Relaxed structures from a DFT study of an O vacancy holding one H in amorphous In-Hf oxide (In:Hf = 5:1)

They can include metastable forms and reference structures, such as a clean host or a free molecule. Learned potentials proposed many of the starting structures, and made any amorphous part.

A periodic cell (HHf10In50O94, charge +1), relaxed in r2SCAN:
155
Lattice="12.6214 0 0 0 12.6214 0 0 0 12.6214" pbc="T T T"
O 1.921 0.474 0.04
O 4.938 11.537 0.022
O 6.696 3.61 0.124
O 2.315 6.622 0.109
In 10.018 12.557 0.114
O 3.969 8.944 0.237
O 0.482 3.358 0.349
O 9.798 10.384 0.381
In 2.484 2.483 0.533
In 0.537 5.72 0.641
In 2.995 10.84 0.645
In 6.065 0.507 0.779
O 5.277 6.18 0.805
O 12.223 7.849 0.812
O 0.918 10.368 0.947
O 8.215 5.816 1.133
O 4.55 1.851 1.237
O 3.364 4.325 1.286
In 0.425 12.356 1.269
In 10.152 6.893 1.398
In 11.419 2.936 1.613
O 11.287 0.662 1.69
O 11.389 5.242 1.69
In 3.63 7.314 1.671
In 5.397 3.906 1.757
O 6.852 10.151 1.789
O 9.366 2.91 1.853
In 6.927 7.388 1.874
O 8.811 8.188 2.242
Hf 8.964 10.172 2.291
In 0.22 9.006 2.448
O 3.405 11.516 2.591
O 8.966 12.188 2.585
O 2.115 2.295 2.652
O 1.061 5.354 2.69
O 2.209 8.417 2.672
In 8.407 4.432 2.775
O 5.316 8.231 2.943
O 11.085 10.251 2.926
O 5.839 12.516 2.945
In 3.974 1.115 3.176
O 6.992 2.495 3.153
O 6.439 5.2 3.248
Hf 5.289 10.398 3.21
Hf 2.675 4.372 3.329
O 0.488 12.478 3.436
O 9.798 5.795 3.561
O 3.611 6.146 3.624
In 10.909 12.396 3.631
O 4.493 3.225 3.724
O 11.841 3.16 3.715
O 11.582 7.67 3.703
In 7.724 0.651 3.819
Hf 11.981 5.676 3.861
In 2.024 11.239 4.348
In 0.962 1.858 4.394
O 9.053 9.905 4.37
O 0.637 9.574 4.578
In 5.345 6.798 4.692
In 2.232 7.935 4.676
O 3.669 9.931 4.669
O 9.701 1.104 4.817
Hf 6.272 3.535 4.778
O 6.363 10.252 4.755
O 2.791 0.633 4.857
O 1.822 3.724 5.03
O 8.335 4.016 5.039
Hf 11.055 9.311 4.952
In 10.278 3.066 5.19
O 0.899 6.397 5.155
O 7.274 7.451 5.257
In 8.989 6.193 5.439
O 10.923 11.343 5.484
O 11.168 5.051 5.669
O 5.518 5.05 5.835
O 7.458 12.595 5.771
Hf 7.779 9.356 5.855
O 12.597 1.124 6.066
O 3.827 7.622 6.073
O 9.75 8.197 6.136
O 5.759 2.508 6.429
In 1.508 5.046 6.624
In 4.32 9.989 6.641
O 1.812 11.202 6.577
In 9.303 12.44 6.735
In 12.428 11.732 6.854
O 4.572 12.057 6.94
In 2.803 0.419 7.024
O 6.157 9.266 7.247
O 11.894 9.47 7.152
In 6.226 0.634 7.306
O 10.425 2.932 7.291
O 9.1 5.914 7.481
O 8.708 10.42 7.471
O 1.982 2.208 7.565
Hf 5.278 4.227 7.695
O 3.313 5.04 7.712
In 10.992 5.084 7.805
In 12.404 2.175 7.876
O 1.468 7.098 7.872
O 10.967 0.166 8.009
O 0.3 4.325 8.145
Hf 3.655 7.034 8.065
In 10.185 8.589 8.242
In 1.093 9.356 8.239
O 8.128 0.992 8.347
O 5.515 6.353 8.251
O 3.195 9.139 8.338
O 7.147 4.163 8.35
In 8.824 2.995 8.732
In 7.512 6.327 8.733
O 4.757 2.699 8.959
In 6.891 9.95 9.041
O 0.448 11.311 8.976
O 11.232 6.828 9.079
O 6.244 12.015 9.104
O 8.267 8.302 9.3
O 2.999 0.375 9.48
In 2.705 2.494 9.456
O 10.529 3.952 9.696
In 0.719 6.594 9.743
In 11.079 11.604 9.733
O 0.487 1.811 9.926
O 3.078 6.811 10.102
O 10.652 9.612 10.153
O 5.1 9.702 10.332
Hf 7.653 0.302 10.395
O 0.904 8.642 10.401
In 4.515 11.881 10.431
O 7.883 2.427 10.539
O 8.245 5.651 10.507
In 1.291 12.393 10.643
O 9.582 12.595 10.654
In 5.785 2.994 10.801
O 5.395 5.037 10.756
In 10.285 5.818 10.836
In 3.145 8.816 10.792
O 7.554 10.72 11.004
In 12.03 3.188 11.087
O 5.737 0.928 11.199
O 12.506 5.375 11.2
O 2.673 10.848 11.152
O 3.065 3.362 11.282
In 8.893 9.085 11.393
O 12.1 11.659 11.684
In 3.638 5.392 11.76
In 12.078 9.356 11.903
In 6.913 5.814 12.034
O 10.165 7.557 11.973
O 10.677 2.065 12.207
H 9.858 4.514 12.207
O 7.17 8.036 12.337
In 5.981 9.736 12.336
In 8.719 2.882 12.463
O 7.99 0.697 12.619

A periodic cell (HHf10In50O94, charge +1), relaxed in HSE06:
155
Lattice="12.6214 0 0 0 12.6214 0 0 0 12.6214" pbc="T T T"
O 1.872 0.506 0.039
O 8.009 0.683 0.005
O 6.722 3.611 0.129
O 2.307 6.605 0.141
In 10.045 12.547 0.089
O 3.984 8.952 0.231
O 0.433 3.38 0.372
O 9.796 10.395 0.377
In 2.446 2.507 0.517
In 3.008 10.829 0.632
In 6.067 0.536 0.747
In 0.525 5.711 0.651
O 5.297 6.226 0.838
O 12.209 7.878 0.805
O 0.934 10.384 0.973
O 4.545 1.858 1.205
O 8.18 5.875 1.157
O 3.375 4.318 1.28
In 10.137 6.889 1.349
In 0.449 12.36 1.312
In 11.4 2.927 1.626
O 11.283 0.626 1.686
In 5.391 3.904 1.735
O 11.378 5.275 1.71
In 3.64 7.312 1.675
In 6.926 7.535 1.811
O 6.854 10.063 1.751
O 9.357 2.969 1.865
O 8.847 8.191 2.225
Hf 9.014 10.161 2.3
In 0.237 8.999 2.448
O 2.098 2.283 2.621
O 3.385 11.514 2.559
O 8.958 12.155 2.639
O 1.044 5.329 2.701
O 2.222 8.393 2.698
In 8.398 4.489 2.776
O 11.108 10.239 2.927
O 5.83 12.492 2.893
O 5.315 8.217 2.976
In 3.971 1.105 3.121
O 6.992 2.414 3.195
O 6.415 5.103 3.249
Hf 5.305 10.398 3.217
Hf 2.673 4.348 3.313
O 0.481 12.474 3.455
O 9.787 5.821 3.584
O 3.605 6.121 3.624
In 10.907 12.38 3.639
O 11.818 3.106 3.72
O 4.48 3.188 3.705
O 11.633 7.671 3.737
In 7.7 0.594 3.844
Hf 11.957 5.675 3.866
In 2.048 11.223 4.335
In 0.947 1.842 4.367
O 9.112 9.843 4.384
O 0.686 9.558 4.577
In 5.333 6.784 4.691
In 2.194 7.859 4.677
O 3.767 10.033 4.686
O 6.494 10.284 4.668
O 2.801 0.634 4.794
O 9.722 1.075 4.844
Hf 6.263 3.503 4.751
O 1.836 3.674 5.014
O 8.329 4.01 5.021
Hf 11.073 9.293 4.973
In 10.244 3.053 5.189
O 0.892 6.332 5.189
O 7.26 7.434 5.281
In 8.97 6.178 5.458
O 10.962 11.328 5.48
O 11.136 5.025 5.661
O 5.53 5.041 5.825
Hf 7.785 9.34 5.847
O 7.462 12.616 5.802
O 0.095 1.099 6.117
O 3.79 7.629 6.052
O 9.764 8.161 6.165
O 5.752 2.518 6.454
In 1.524 4.963 6.614
O 1.844 11.241 6.55
In 4.265 10.072 6.685
In 9.313 12.424 6.734
In 2.774 0.498 6.924
In 12.454 11.713 6.854
O 4.534 12.132 7.003
O 6.129 9.353 7.205
O 11.909 9.46 7.163
In 6.23 0.647 7.319
O 10.432 2.907 7.287
O 8.716 10.415 7.45
O 9.056 5.823 7.484
O 2.015 2.244 7.607
Hf 5.267 4.233 7.681
O 3.312 5.059 7.679
In 10.984 5.076 7.789
In 12.415 2.172 7.883
O 1.459 7.111 7.915
O 10.97 0.121 7.989
Hf 3.633 7.043 8.05
O 0.276 4.31 8.107
In 10.182 8.594 8.243
O 5.505 6.352 8.25
O 3.178 9.154 8.324
In 1.078 9.337 8.278
O 8.13 1.001 8.357
O 7.107 4.128 8.442
In 8.835 2.997 8.718
In 7.499 6.315 8.744
O 4.727 2.766 9.009
In 6.885 9.957 9.017
O 0.463 11.3 8.974
O 11.207 6.815 9.062
O 6.256 12.024 9.109
O 8.249 8.303 9.258
In 2.707 2.485 9.501
O 2.992 0.407 9.585
O 10.525 3.959 9.69
In 11.092 11.591 9.719
In 0.685 6.608 9.756
O 0.432 1.801 9.92
O 3.099 6.846 10.107
O 10.649 9.609 10.138
O 5.099 9.738 10.314
Hf 7.677 0.297 10.394
O 0.897 8.639 10.415
In 4.528 11.917 10.435
O 8.216 5.68 10.53
O 7.958 2.423 10.55
O 9.609 12.588 10.648
In 5.914 3.04 10.731
In 1.287 12.382 10.658
O 5.376 5.032 10.83
In 10.261 5.809 10.82
In 3.167 8.833 10.785
O 7.573 10.714 10.97
In 12.021 3.192 11.094
O 5.78 0.973 11.176
O 12.494 5.386 11.201
O 2.674 10.841 11.164
O 2.846 3.457 11.278
In 8.9 9.089 11.374
In 3.596 5.396 11.743
O 12.107 11.617 11.663
O 10.153 7.551 11.947
In 12.091 9.371 11.905
In 6.9 5.83 12.067
O 10.677 2.074 12.232
H 9.87 4.536 12.222
O 7.167 8.063 12.287
In 5.988 9.766 12.301
In 8.725 2.868 12.49
O 4.949 11.563 12.61

A periodic cell (HHf10In50O94, charge +1), relaxed in r2SCAN:
155
Lattice="12.6214 0 0 0 12.6214 0 0 0 12.6214" pbc="T T T"
O 1.925 0.425 0.022
O 2.33 6.597 0.022
O 4.927 11.516 0.031
O 7.915 0.727 0.053
O 6.612 3.579 0.128
O 0.542 3.374 0.323
O 3.964 8.954 0.257
In 9.734 12.338 0.335
O 9.68 10.238 0.457
In 2.507 2.413 0.578
In 2.977 10.878 0.645
In 0.544 5.862 0.695
In 6 0.477 0.825
O 12.183 7.91 0.785
O 5.316 6.143 0.911
O 0.93 10.376 0.972
O 8.254 5.673 1.059
In 0.308 12.354 1.115
O 4.54 1.832 1.316
O 3.311 4.321 1.28
O 11.218 0.814 1.369
In 10.086 6.887 1.439
In 11.401 3.119 1.543
In 3.623 7.278 1.615
O 11.417 5.324 1.725
O 9.356 2.81 1.833
In 5.343 3.947 1.756
O 6.827 10.215 1.822
In 6.886 7.197 1.951
O 8.697 8.116 2.317
In 0.181 9.04 2.446
Hf 8.853 10.086 2.381
O 8.994 12.176 2.51
O 2.148 8.331 2.619
O 3.404 11.522 2.612
O 2.114 2.3 2.683
O 1.056 5.395 2.703
In 8.413 4.359 2.776
O 5.301 8.242 2.945
O 11.03 10.27 2.94
O 5.838 12.514 3.004
In 3.968 1.124 3.246
O 7.008 2.504 3.165
O 6.477 5.233 3.249
Hf 5.24 10.375 3.239
Hf 2.66 4.376 3.31
O 0.403 12.537 3.314
O 9.756 5.795 3.522
O 3.617 6.139 3.613
In 10.912 12.406 3.595
O 11.807 3.217 3.683
O 4.5 3.253 3.734
O 11.528 7.697 3.689
In 7.736 0.646 3.805
Hf 11.965 5.708 3.874
In 1.969 11.283 4.337
In 0.917 1.884 4.389
O 8.999 9.956 4.416
O 0.613 9.607 4.548
In 2.241 7.955 4.64
O 9.694 1.099 4.736
In 5.33 6.802 4.702
O 3.593 9.924 4.66
Hf 6.274 3.538 4.792
O 6.288 10.215 4.815
O 2.727 0.642 4.875
O 1.798 3.742 5.009
O 8.336 4.025 5.047
Hf 11.042 9.331 4.973
In 10.27 3.055 5.181
O 0.866 6.449 5.153
O 7.267 7.442 5.262
In 8.981 6.188 5.437
O 10.913 11.354 5.497
O 11.065 5.095 5.639
O 5.522 5.049 5.833
O 7.485 12.592 5.773
Hf 7.745 9.332 5.901
O 12.505 1.111 6.021
O 3.844 7.643 6.043
O 9.728 8.227 6.126
O 5.802 2.496 6.431
In 1.562 5.091 6.59
In 4.332 9.998 6.613
O 1.783 11.23 6.567
In 9.305 12.396 6.749
In 12.409 11.712 6.899
O 4.582 12.068 6.889
In 2.807 0.412 7.084
O 11.888 9.411 7.146
In 6.244 0.62 7.312
O 10.363 2.898 7.269
O 6.14 9.231 7.292
O 9.159 6.085 7.526
O 8.671 10.397 7.515
O 1.935 2.183 7.579
Hf 5.316 4.235 7.709
O 3.362 5.071 7.681
In 12.368 2.164 7.834
In 10.988 5.108 7.771
O 0.235 4.262 7.902
O 1.526 7.083 7.852
Hf 3.723 7.063 8.048
O 10.932 0.122 8.054
In 1.096 9.292 8.241
O 7.226 4.167 8.286
O 5.578 6.339 8.255
In 10.213 8.485 8.269
O 3.212 9.168 8.305
O 8.158 0.952 8.399
In 8.85 2.968 8.779
In 7.555 6.272 8.808
O 4.716 2.729 8.925
O 0.404 11.241 8.988
In 6.928 9.941 9.06
O 6.257 12.001 9.094
O 11.337 6.756 9.168
O 3.011 0.403 9.448
O 8.285 8.25 9.362
In 2.622 2.631 9.468
O 10.637 3.999 9.609
In 0.831 6.455 9.726
In 11.032 11.626 9.827
O 0.398 1.726 9.919
O 3.219 6.883 10.053
O 10.652 9.589 10.193
Hf 7.666 0.291 10.415
O 1.489 4.546 10.37
O 0.962 8.54 10.38
O 5.155 9.715 10.362
In 4.516 11.876 10.408
O 7.859 2.42 10.564
O 8.246 5.463 10.589
In 1.321 12.378 10.577
O 5.299 5.012 10.764
In 3.203 8.811 10.801
O 9.666 0.147 10.867
In 5.625 2.928 10.862
In 10.27 5.664 10.925
In 12.314 3.382 10.982
O 7.644 10.745 11.003
O 2.687 10.829 11.129
O 5.777 0.855 11.193
O 3.441 2.989 11.384
In 8.896 8.994 11.417
In 3.353 5.196 11.504
H 12.254 5.764 11.522
O 12.173 11.558 11.667
In 12.206 9.338 11.829
In 6.803 5.797 12.018
O 10.076 7.398 12.007
O 10.521 3.684 12.156
O 7.145 7.999 12.364
In 5.988 9.718 12.38
In 8.589 2.867 12.503

A periodic cell (HHf10In50O94, charge +1), relaxed in HSE06:
155
Lattice="12.6214 0 0 0 12.6214 0 0 0 12.6214" pbc="T T T"
O 1.913 0.427 0.022
O 2.343 6.575 0.039
O 4.936 11.515 0.021
O 7.906 0.73 0.063
O 6.612 3.577 0.138
O 0.519 3.319 0.319
O 3.965 8.958 0.256
In 9.709 12.331 0.349
O 9.645 10.245 0.464
In 2.498 2.412 0.581
In 2.983 10.88 0.643
In 0.534 5.923 0.704
In 5.992 0.476 0.821
O 12.196 7.947 0.761
O 5.325 6.159 0.933
O 0.943 10.402 1
O 8.226 5.676 1.075
In 0.306 12.365 1.116
O 4.539 1.826 1.311
O 3.318 4.301 1.29
O 11.202 0.786 1.359
In 10.047 6.858 1.426
In 11.397 3.135 1.536
In 3.628 7.28 1.619
O 11.417 5.347 1.718
O 9.36 2.843 1.815
In 5.338 3.959 1.754
O 6.821 10.198 1.825
In 6.877 7.215 1.952
O 8.693 8.106 2.31
In 0.181 9.046 2.444
Hf 8.85 10.075 2.388
O 8.988 12.16 2.53
O 2.135 8.299 2.623
O 3.413 11.505 2.605
O 2.114 2.291 2.68
O 1.045 5.376 2.69
In 8.408 4.359 2.786
O 11.029 10.261 2.947
O 5.302 8.238 2.962
O 5.838 12.518 2.996
In 3.971 1.128 3.232
O 7.031 2.486 3.191
O 6.472 5.198 3.248
Hf 5.249 10.379 3.247
Hf 2.656 4.368 3.299
O 0.392 12.545 3.317
O 9.753 5.795 3.522
O 3.626 6.122 3.597
In 10.91 12.388 3.597
O 4.505 3.235 3.729
O 11.795 3.209 3.676
O 11.549 7.698 3.704
In 7.743 0.639 3.811
Hf 11.962 5.706 3.873
In 1.974 11.282 4.33
In 0.908 1.88 4.377
O 9.014 9.921 4.424
O 0.632 9.607 4.536
In 2.233 7.946 4.637
O 9.716 1.095 4.726
In 5.322 6.788 4.704
O 3.609 9.948 4.676
O 2.731 0.637 4.846
Hf 6.273 3.53 4.788
O 6.32 10.229 4.809
O 1.797 3.724 5.001
O 8.344 4.023 5.04
Hf 11.045 9.325 4.98
O 0.884 6.426 5.148
In 10.266 3.047 5.185
O 7.264 7.425 5.264
In 8.978 6.179 5.436
O 10.921 11.348 5.5
O 11.056 5.089 5.632
O 7.5 0.017 5.782
O 5.536 5.047 5.833
Hf 7.744 9.314 5.902
O 3.834 7.635 6.022
O 12.549 1.118 6.051
O 9.736 8.221 6.149
O 5.799 2.502 6.446
O 1.768 11.267 6.548
In 1.579 5.075 6.575
In 4.336 10.026 6.618
In 9.301 12.375 6.754
In 12.404 11.72 6.907
O 4.575 12.093 6.909
In 2.799 0.431 7.036
O 11.897 9.408 7.161
In 6.25 0.627 7.314
O 10.377 2.888 7.272
O 6.129 9.243 7.293
O 9.149 6.055 7.514
O 8.643 10.406 7.498
O 1.967 2.187 7.598
Hf 5.32 4.243 7.71
O 3.369 5.09 7.652
In 12.4 2.193 7.832
In 10.981 5.101 7.76
O 0.232 4.278 7.873
O 1.531 7.096 7.856
Hf 3.719 7.074 8.034
O 10.91 0.073 8.057
In 1.099 9.297 8.25
O 7.228 4.165 8.299
O 5.578 6.336 8.266
In 10.229 8.476 8.277
O 3.205 9.182 8.27
O 8.153 0.961 8.408
In 8.849 2.967 8.772
In 7.559 6.273 8.799
O 4.714 2.768 8.957
O 0.41 11.242 8.99
In 6.933 9.947 9.054
O 6.261 12.008 9.098
O 11.331 6.749 9.158
O 8.298 8.257 9.341
O 3.015 0.396 9.476
In 2.641 2.584 9.488
O 10.629 4.01 9.6
In 0.816 6.462 9.704
In 11.036 11.615 9.836
O 0.398 1.747 9.907
O 3.232 6.907 10.046
O 10.662 9.581 10.203
Hf 7.668 0.301 10.418
O 1.463 4.579 10.371
O 0.972 8.536 10.373
O 5.152 9.729 10.357
In 4.526 11.879 10.412
O 7.872 2.422 10.57
O 8.228 5.502 10.594
In 1.329 12.367 10.578
O 5.282 5.015 10.816
In 3.22 8.817 10.803
O 9.66 0.109 10.882
In 5.618 2.94 10.884
In 10.254 5.657 10.917
In 12.314 3.393 10.986
O 7.64 10.724 10.99
O 2.692 10.823 11.137
O 5.777 0.868 11.19
O 3.415 3.002 11.389
In 8.901 8.988 11.416
In 3.323 5.203 11.472
H 12.242 5.765 11.539
O 12.2 11.538 11.652
In 12.242 9.352 11.811
In 6.794 5.81 12.029
O 10.055 7.376 12.014
O 10.511 3.695 12.143
O 7.14 8.008 12.36
In 5.991 9.721 12.37
In 8.585 2.87 12.503

A periodic cell (HHf10In50O94, charge +1), relaxed in r2SCAN:
155
Lattice="12.6214 0 0 0 12.6214 0 0 0 12.6214" pbc="T T T"
O 7.922 0.682 0.055
O 6.654 3.541 0.101
O 2.332 6.732 0.086
O 0.325 2.53 0.338
O 4.005 9.005 0.272
In 9.685 12.21 0.352
In 2.46 2.418 0.505
O 9.645 10.134 0.51
In 0.449 6.151 0.639
In 3.005 10.931 0.62
In 5.996 0.554 0.776
O 5.276 6.137 0.876
O 0.923 10.428 0.949
O 11.998 7.991 0.999
In 0.34 12.511 1.028
O 8.222 5.647 1.123
O 4.495 1.856 1.237
O 3.305 4.302 1.185
O 11.112 0.618 1.469
In 10.054 6.862 1.489
In 11.379 3.104 1.587
In 5.345 3.93 1.716
O 11.433 5.301 1.678
In 3.628 7.366 1.664
O 9.358 2.745 1.918
O 6.817 10.15 1.867
In 6.852 7.184 1.97
O 8.657 8.046 2.425
Hf 8.864 10.016 2.449
In 0.167 9.144 2.504
O 8.911 12.082 2.542
O 1.053 5.407 2.614
O 2.116 8.373 2.65
O 3.435 11.501 2.609
O 2.13 2.313 2.653
In 8.396 4.326 2.796
O 5.281 8.224 2.975
O 10.994 10.235 3.003
O 5.824 12.522 2.982
O 6.954 2.485 3.105
In 3.957 1.12 3.193
O 6.443 5.205 3.247
Hf 2.622 4.383 3.27
Hf 5.265 10.38 3.252
O 0.442 12.532 3.281
O 9.797 5.713 3.549
In 10.916 12.375 3.549
O 3.614 6.122 3.572
O 4.478 3.248 3.693
O 11.837 3.215 3.686
In 7.736 0.652 3.778
O 11.526 7.671 3.828
Hf 11.996 5.695 3.872
In 1.984 11.266 4.303
In 0.937 1.873 4.362
O 9.014 9.865 4.493
O 0.609 9.62 4.588
O 9.696 1.083 4.692
In 5.321 6.753 4.701
In 2.248 7.955 4.657
O 3.594 9.895 4.667
Hf 6.244 3.493 4.764
O 2.74 0.618 4.852
O 6.284 10.156 4.864
O 1.783 3.762 4.985
O 8.318 3.937 5.016
O 0.918 6.416 5.139
Hf 11.037 9.279 5.051
In 10.296 3.023 5.161
O 7.273 7.363 5.272
In 8.998 6.11 5.459
O 10.895 11.354 5.477
O 11.143 5.061 5.668
O 5.545 5.009 5.836
O 7.483 12.595 5.75
Hf 7.759 9.23 5.942
O 12.487 1.139 5.984
O 3.842 7.561 6.052
O 9.719 8.105 6.235
O 5.765 2.469 6.427
In 1.509 5.075 6.621
In 4.446 9.939 6.571
O 1.769 11.192 6.562
In 9.301 12.368 6.707
In 12.388 11.772 6.845
O 4.617 12.019 6.875
In 2.839 0.356 7.036
O 11.904 9.442 7.127
O 10.397 2.87 7.235
In 6.26 0.59 7.307
O 6.197 9.148 7.336
O 1.947 2.122 7.511
O 9.003 5.639 7.488
O 8.715 10.353 7.529
Hf 5.241 4.2 7.678
O 3.324 5.006 7.688
In 12.371 2.153 7.83
In 11.019 5.082 7.798
O 1.498 7.052 7.905
O 10.892 0.134 8.031
O 0.301 4.237 8.059
Hf 3.667 7.013 8.077
In 1.216 9.455 8.094
O 3.313 9.131 8.233
O 5.542 6.266 8.274
In 10.233 8.592 8.315
O 8.144 0.955 8.388
O 7.034 3.994 8.586
In 8.873 2.98 8.718
In 7.542 6.213 8.823
O 0.415 11.363 8.906
O 4.67 2.719 8.975
O 11.208 6.786 9.09
In 6.969 9.89 9.097
O 6.301 11.954 9.095
O 3.062 0.368 9.404
In 2.644 2.495 9.402
O 8.3 8.187 9.367
O 10.613 3.913 9.6
In 0.664 6.802 9.839
In 11.072 11.648 9.806
O 0.422 1.702 9.868
O 3.14 6.829 10.105
O 1.17 8.889 10.162
O 10.663 9.619 10.212
Hf 7.712 0.261 10.408
O 5.217 9.675 10.377
In 4.59 11.898 10.414
In 1.376 12.337 10.541
O 8.046 2.358 10.582
In 6 3.053 10.603
O 8.264 5.413 10.591
In 3.277 8.837 10.764
O 9.694 0.092 10.899
O 5.314 5 10.85
In 10.336 5.57 10.93
O 7.691 10.71 11.024
O 5.82 0.966 11.114
In 12.218 3.188 11.069
O 2.8 10.868 11.102
O 2.613 3.435 11.22
O 0.028 5.271 11.255
H 12.409 7.571 11.421
In 8.956 8.918 11.438
O 12.242 11.594 11.624
In 3.48 5.325 11.718
In 12.353 9.384 11.832
In 6.878 5.806 12.049
O 10.008 7.243 12.046
O 10.474 3.663 12.211
O 7.168 7.983 12.403
In 6.041 9.729 12.402
O 2.088 0.352 12.619
In 8.615 2.791 12.575
O 5.002 11.553 12.612

A periodic cell (HHf10In50O94, charge +1), relaxed in HSE06:
155
Lattice="12.6214 0 0 0 12.6214 0 0 0 12.6214" pbc="T T T"
O 2.029 0.365 0.018
O 7.92 0.685 0.065
O 6.666 3.532 0.119
O 2.333 6.7 0.096
O 0.331 2.668 0.337
O 4.005 9.006 0.275
In 9.675 12.213 0.357
In 2.44 2.426 0.513
O 9.628 10.146 0.503
In 3.013 10.928 0.619
In 0.458 6.121 0.656
In 5.992 0.56 0.767
O 5.289 6.152 0.893
O 12.021 7.957 0.994
O 0.936 10.393 0.956
O 8.209 5.66 1.133
In 0.332 12.435 1.061
O 4.486 1.844 1.23
O 3.318 4.29 1.193
O 11.127 0.594 1.45
In 10.05 6.851 1.471
In 11.381 3.126 1.59
In 5.344 3.934 1.708
O 11.429 5.307 1.69
In 3.633 7.357 1.664
O 9.37 2.776 1.899
O 6.819 10.138 1.864
In 6.854 7.202 1.968
O 8.668 8.043 2.405
Hf 8.868 10.01 2.443
In 0.173 9.102 2.508
O 1.046 5.377 2.626
O 3.426 11.485 2.599
O 8.92 12.075 2.551
O 2.128 2.302 2.655
O 2.122 8.339 2.665
In 8.4 4.332 2.795
O 5.286 8.214 2.982
O 11.008 10.224 2.998
O 5.817 12.517 2.971
O 6.983 2.451 3.133
In 3.956 1.115 3.177
O 6.445 5.163 3.238
Hf 2.63 4.367 3.271
Hf 5.268 10.379 3.251
O 0.431 12.523 3.294
O 9.792 5.724 3.549
In 10.912 12.362 3.549
O 3.628 6.1 3.562
O 4.488 3.222 3.681
O 11.825 3.191 3.694
In 7.738 0.627 3.787
O 11.549 7.668 3.843
Hf 11.989 5.69 3.881
In 1.988 11.258 4.307
In 0.93 1.867 4.357
O 9.028 9.852 4.486
O 0.633 9.611 4.575
O 9.711 1.072 4.688
In 5.312 6.742 4.706
In 2.243 7.935 4.664
O 3.613 9.918 4.678
O 2.741 0.609 4.829
Hf 6.252 3.483 4.752
O 6.31 10.172 4.844
O 1.795 3.738 4.987
O 8.328 3.941 5.004
Hf 11.046 9.281 5.052
In 10.282 3.014 5.168
O 0.926 6.391 5.151
O 7.266 7.359 5.262
In 8.989 6.113 5.45
O 10.908 11.351 5.477
O 11.121 5.053 5.661
O 5.555 5.001 5.827
O 7.497 12.613 5.761
Hf 7.755 9.228 5.927
O 12.544 1.136 6.023
O 3.83 7.552 6.039
O 9.725 8.112 6.231
O 5.778 2.47 6.434
In 1.53 5.053 6.618
In 4.44 9.969 6.577
O 1.757 11.22 6.562
In 9.301 12.339 6.71
In 12.383 11.775 6.857
O 4.603 12.046 6.902
In 2.826 0.379 7
O 11.921 9.445 7.137
O 10.403 2.853 7.239
In 6.267 0.593 7.306
O 6.188 9.179 7.322
O 8.993 5.658 7.471
O 8.703 10.348 7.507
O 1.977 2.127 7.553
Hf 5.256 4.204 7.675
O 3.338 5.012 7.671
In 12.398 2.177 7.835
In 10.999 5.084 7.781
O 1.508 7.033 7.942
O 10.874 0.089 8.031
O 0.277 4.247 8.019
Hf 3.66 7.013 8.082
In 1.219 9.479 8.113
O 3.297 9.14 8.196
O 5.548 6.256 8.269
In 10.216 8.603 8.301
O 8.138 0.954 8.397
O 7.052 3.988 8.585
In 8.877 2.965 8.716
In 7.542 6.215 8.813
O 0.419 11.372 8.922
O 4.681 2.753 9.001
O 11.181 6.791 9.061
In 6.956 9.893 9.091
O 6.3 11.958 9.096
O 8.281 8.196 9.349
In 2.676 2.474 9.435
O 3.061 0.374 9.455
O 10.596 3.942 9.587
In 0.601 6.832 9.82
In 11.07 11.641 9.814
O 0.398 1.732 9.876
O 3.226 6.861 10.116
O 1.2 8.875 10.17
O 10.629 9.631 10.177
Hf 7.713 0.26 10.411
O 5.207 9.701 10.375
In 4.596 11.904 10.421
O 8.056 2.357 10.587
In 6.024 3.061 10.608
O 8.24 5.445 10.591
In 1.373 12.34 10.558
In 3.291 8.845 10.774
O 9.692 0.073 10.91
O 5.323 4.985 10.897
In 10.306 5.58 10.918
O 7.681 10.702 11.013
O 5.829 0.971 11.112
In 12.213 3.231 11.066
O 2.799 10.875 11.121
O 2.611 3.44 11.228
O 0.012 5.322 11.244
H 12.266 7.636 11.356
In 8.954 8.925 11.426
O 12.252 11.555 11.622
In 3.477 5.326 11.699
In 12.377 9.386 11.83
O 9.978 7.24 12.043
In 6.876 5.821 12.061
O 10.46 3.684 12.193
O 7.16 7.996 12.395
In 6.041 9.735 12.396
In 8.619 2.792 12.573
O 5.008 11.556 12.611
